First-principles data

## GaB4N5 (P3)
r²SCAN results
volume per atom: 7 Å³ per atom

## 1T-GeS2 (P-3m1)
optB86b-vdW results
volumetric mass density: 3.82 g/cc
energy relative to competing phases: 80 meV/atom
experimental value: GeS2 (orthorhombic, Fdd2): density = 3.01 g/cm³

## AlN (Fm-3m)
r2SCAN+rVV10 results
net magnetization: 0.0 Bohr magnetons per atom

## lithium germanide (Li5Ge4) (Amm2)
GGA-PBEsol results
volume per atom: 16 Å³ per atom

## lanthanum aluminum oxide (LaAlO) (P4/nmm), (100) facet
r²SCAN results
surface energy σ: 0.3 J m⁻²

## mercury molybdenum oxide (Hg2Mo2O7) (P-1)
r2SCAN with independent particles and HSE06's gap results
ν_d: 11.3
difference in optical absorption threshold between polarizations: 0.25 eV
high-frequency dielectric constant ε_∞ in the independent-particle approximation: 5.65
photovoltaic efficiency limit for an absorber thickness of 500 nm: 2.8 %
abs. coeff. (589 nm): 0.00 per μm

## yttrium zirconium nitride (YZrN2) (R-3m), spin-orbit: if heavy
isotropic Eliashberg theory in r2SCAN results
isotropic Eliashberg T_c (r2SCAN, SOC-corrected where applicable): 1.8 K

## cobalt palladium oxide (Co3Pd2O9) (P-1)
r²SCAN results
shear modulus μ: 117 GPa
Young's modulus E: 298 GPa

## potassium lithium iron hydride (K3LiFeH6) (R-3c)
the Bethe-Salpeter equation (on r2SCAN's bands) results
BSE-calculated electron–hole binding energy of the lowest-lying spin-singlet exciton: 1.879 eV
energy of the first bright exciton relative to the lowest singlet exciton: 1277 meV
splitting between the lowest singlet and the first non-dark singlet: 1277 meV
total oscillator strength f_tot of the first bright exciton: 0.22 per nm³
polarization-maximized oscillator strength of the lowest bright excitonic transition: 0.7 per nm³
singlet–triplet energy gap ΔE_ST: 497.9 meV

## ZnInNS (R3m), temperature: 300, grain: 20
r2SCAN+rVV10 results
lattice thermal conductivity along the most conductive direction at 300 K (BTE, r2SCAN): 35.45 W/m-K
lattice contribution to the thermal conductivity at 300 K (directional average, single isotope per element, r2SCAN + BTE): 31.51 W/m-K
four-phonon contribution to the total scattering rate of heat-carrying phonons at 300 K (BTE, r2SCAN): 15.0 %
mean free path above which phonons carry half of the heat at 300 K (Boltzmann transport, r²SCAN): 249.7 nm
lattice contribution to the thermal conductivity along a at 300 K (Boltzmann transport, r2SCAN functional): 35.45 W/m-K
b-axis κ_l at T = 300 K obtained by solving the BTE with the r²SCAN functional: 35.45 W/m-K

## lanthanum aluminum fluoride (LaAlF6) (R-3m), (11-20) facet
r²SCAN results
surface energy σ: 0.4 J m⁻²

## Ta-Ni-Be compound Ta2NiBe3 (R-3m)
r²SCAN results
formation energy per atom: -0.3 eV/atom